First-principles data

r2SCAN+rVV10 predicts that a free-standing (001) film of 2 cation layers cut from non-polar orthorhombic (Pbcn) HfO2 (indexed on a 4.9 × 5.7 × 5.2 Å cell, bare) (remark: not checked against measurements; the film left that phase as it relaxed, and what it became depends on the search; the k-mesh can miss a band edge) has a VBM depth below the mean vacuum level of the two faces of 7.09 eV, an electron affinity referenced to the mean vacuum level of the two surfaces of 2.35 eV and a calculated VBM–CBM gap (counting any surface states) of 4.75 eV.
one-shot HSE06 on r2SCAN+rVV10 orbitals and geometries predicts that a vacuum-separated ZrO₂ (001) slab containing 6 cation planes and constructed from the tetragonal structure (space group P42/nmc) (3 adsorbed H₂O per face per 26 Å² surface unit cell, indices based on a 3.6 × 3.6 × 5.2 Å unit cell) (remark: not checked against measurements; the film left that phase as it relaxed, and what it became depends on the search; some molecules are loosely bound and turn easily; sensitive to the arrangement of H; the k-mesh can miss a band edge) has a depth of the valence band maximum below the higher of the two surface vacuum levels of 6.35 eV, an ionisation energy I measured to the lower of the slab's two vacuum levels of 6.15 eV, an electron affinity of the surface with the higher vacuum level of 0.79 eV, a depth of the conduction band minimum below the lower of the two surface vacuum levels of 0.59 eV and a calculated VBM–CBM gap (counting any surface states) of 5.57 eV.
r2SCAN+rVV10 gives a freestanding Hf₀.₅Zr₀.₅O₂ membrane with (101) faces and 8 cation layers, derived from the polar oIII polymorph (Pca2_1) (P ∥ c, alternating Hf/Zr planes, 3 H₂O(ads)/37 Å² on each face) (remark: the same calculation in HSE06 missed its lab check; it may have no barrier to the lower form; sensitive to the arrangement of H; only metastable; the k-mesh can miss a band edge) an ionization energy from the bulk VBM at the positive polar surface of 4.61 eV and an IP (bulk VBM, P⁻ surface) of 7.46 eV.